Simulation summary

Calculations on Sr3Ag4Al4 (I-43m) with r2SCAN yield a real part ε1 of the complex permittivity for 633 nm light of -4.0 and an imaginary dielectric function ε2(633 nm) of 22.

Calculations on Y2Au4Zn (C2/m) with r2SCAN yield a bare intraband plasma frequency ħω_p of 4.08 eV, a minimum unscreened plasma energy over polarizations of 3.14 eV, a lowest plasmon energy of 11.36 eV, a −ε′/ε″ (633 nm) of 0.03, a solar absorptance of an opaque sample of 43 % and a visible light transmittance of a 10 nm film of 28 %.

With r2SCAN, we obtain for LaPd7Bi2 (I4/mmm) a real part ε1 of the complex permittivity for 633 nm light of 2.6 and an imaginary dielectric function ε2(633 nm) of 23.

With r2SCAN, we obtain for Na3TeO3F3 (R3) a m* of holes parallel to the (001) plane of 8.5 mₑ.

With r²SCAN+rVV10, we obtain for Zn2SnSb2 (I4cm) a n(Zn 3d) per atom summed over filled states of 10, an occupied Zn 3d band center relative to the Fermi level of -7.33 eV, a n(Sn 5s) per atom summed over filled states of 1.8, an occupied Sn 5s band center relative to the Fermi level of -6.41 eV, a n(Sn 5p) per atom summed over filled states of 2.2 and an occupied Sn 5p band center relative to the Fermi level of -3.07 eV.

With r2SCAN, we obtain for Y2MgGa3 (Fmmm) an enthalpy of formation of -0.59 eV/atom.

Calculations on BaCdGe (P6_3/mmc) with r2SCAN (remark: metallic, and in good metals electrons carry most of the heat) yield a K/G of 1.40, a longitudinal wave velocity of 3.67 km s⁻¹, a shear sound velocity of 2.22 km s⁻¹, a vm of 2.45 km s⁻¹, a Debye temperature of 233 K and an amorphous limit of the lattice thermal conductivity of 0.46 W/(m K).

Calculations on Sr14Al8Bi3 (R-3) with r2SCAN yield a volume per atom of 34.9 Å3/atom.

Calculations on Na2Co(CO3)2 (P-1) with r²SCAN+U shifted to the HSE06 gap yield a static refractive index n(0) of 1.64, an electronic part of the relative permittivity (εel) of 2.70, a refractive index at a wavelength of 589 nm of 1.66, a long-wavelength Δn of 0.185, a 589 nm birefringence of 0.197 and an Abbe number of 52.

With r2SCAN, we obtain for Bi2SiO5 (Pnma) a me* of 1.20 mₑ.

With r2SCAN, we obtain for LaY3S6 (P2_1/m) a single-crystal elastic constant C46 of -0.9 GPa.

With r2SCAN, we obtain for CaPtAl4Ge2 (R-3m) an EFG Vzz (Ca) of 0.14 ×10²¹ V/m², an EFG asymmetry parameter η at the Ca site of 0.00, an unsigned quadrupole coupling constant (QCC) of Ca of 0.136 MHz, a highest-frequency Ca NQR line of 0.029 MHz, an EFG Vzz (Ge) of -0.96 ×10²¹ V/m² and an EFG asymmetry parameter η at the Ge site of 0.00.

Calculations on pyrochlore La2Ti2O7 (Fd-3m) with r2SCAN yield a n(O 2p) per atom summed over filled states of 4.8 and an occupied O 2p band centre relative to the VBM of -1.93 eV.

Calculations on Ac2MoSbO8 (P-1) with r²SCAN+U yield an effective electron mass along a direction 4° from [010] of 2.7 mₑ and an electron effective mass along a direction 3° from [10−1] of 15 mₑ.

With r²SCAN+rVV10, we obtain for C16H15ClN2O (P-1) a hole mass along the b-axis of 1.2 mₑ and an effective mass of holes at 6° to the bc-plane normal of 37 mₑ.

Calculations on CaMg5Ag6 (Immm) with r2SCAN yield an average Bader volume of Ca of 13.2 Å^3, an average Bader volume of Mg of 6.8 Å^3 and an average Bader volume of Ag of 30.6 Å^3.

With r²SCAN+U, we obtain for CaCoAs2O7 (P21/c) an enthalpy of formation of -1.90 eV/atom.

With r2SCAN, we obtain for HfNiGe2 (P4/nmm) a hyperbolic bandwidth of 0.00 eV and an interband ε2 averaged over 800–2500 nm of 51.

Calculations on Ag2PbF4 (I4_1/amd) with r2SCAN yield an in-plane (ab) electron effective mass of 6.0 mₑ and an electron m* (∥ c) of 0.60 mₑ.

With r2SCAN, we obtain for YSn5 (Pmmn) a bare intraband plasma frequency ħω_p of 4.84 eV, a minimum unscreened plasma energy over polarizations of 4.05 eV, a lowest plasmon energy of 13.79 eV, a −ε′/ε″ (633 nm) of 0.57, a solar absorptance of an opaque sample of 25 % and a visible light transmittance of a 10 nm film of 10 %.

With r2SCAN, we obtain for HfTiGa2 (P4/mmm) an ε2^inter(0.5 eV) of 59, an ε2^inter(0.75 eV) of 29, an ε2^inter(1 eV) of 18, an ε2^inter(1.25 eV) of 20, an ε2^inter(1.5 eV) of 21 and an ε2^inter(2 eV) of 17.

Calculations on Sr2Pt4Sn3As (P-4m2) with r2SCAN yield a small-sphere absorption in water over the 400–700 nm range of 30 μm²/μm³ and a small-sphere absorption in water over the 700–1350 nm range of 4.8 μm²/μm³.

With r²SCAN+rVV10, we obtain for CsInP2S7 (C2) an EFG Vzz (Cs) of 6.26 ×10²¹ V/m², an EFG asymmetry parameter η at the Cs site of 0.56, an unsigned quadrupole coupling constant (QCC) of Cs of 0.519 MHz, a highest-frequency Cs NQR line of 0.108 MHz, an EFG Vzz (In) of -2.15 ×10²¹ V/m² and an EFG asymmetry parameter η at the In site of 0.72.

Calculations on SnH2I2 (C2/m) with HSE06 yield a calculated lowest direct bandgap of 2.66 eV, a bandgap calculated with spin–orbit coupling (SOC) of 2.06 eV and a calculated lowest direct bandgap including spin-orbit interaction of 2.57 eV.